DFT results

GaS (No. 58), +2% axial strain along [100] at fixed cross-section by DFT-PBEsol (remark: without LO-TO splitting) => top optical phonon 386 cm⁻¹ [measured: unstrained GaS (β, P63/mmc): highest zone-centre phonon 360.7 cm⁻¹ (298 K, A1g mode, Raman)]
K₂Ca₂BiAs (No. 99), (001) biaxial strain, ε = +0.75% by r²SCAN+D3(BJ)-ATM => mean electronic relative permittivity 5.747, long-wavelength refractive index (mean over directions) 2.397
ZrSeTe (P-3m1) by rVV10 => density of states within about 0.2 eV of the Fermi level 0.221 states/eV per atom
In5N4P (R3m), at 20 GPa by DFT (r2SCAN) => lattice constant a 3.474 Å, lattice constant c 43.74 Å, density 7.202 g/cm³, mean distance to the nearest neighbour 2.116 Å, shortest distance from P to its first shell of neighbours 2.370 Å, longest distance from P to its first shell of neighbours 2.420 Å
MgZn2Se3 (P-3m1) by DFT (r2SCAN) => volume 19.4 Å³ per atom
Co₂FeSi (No. 225), (001) biaxial strain, ε = +1.5% by hybrid DFT (HSE06) => computed band gap 0.00 eV
Pb₅SnTe₆ (No. 12), (100) biaxial strain, ε = +2.25% by HISS => volume 34.7 Å³ per atom
BiSbSSe₂ (No. 156) by r²SCAN+rVV10 => volume 27.5 Å³ per atom